Simulation summary

We ran hybrid DFT (HSE06) on LiLu2RuO6 [P21/c] (-2.4% uniaxial strain along [010]) and found that its first-shell Lu bond distance (max.) is 2.912 Å and its average lateral strain is 1.182 %.